Calculated properties

- Pd2CuGa (space group P4/mmm): PET-OMat-S (machine-learned potential) softest optical mode frequency at q = 0 (negative if unstable) 107.4 cm^-1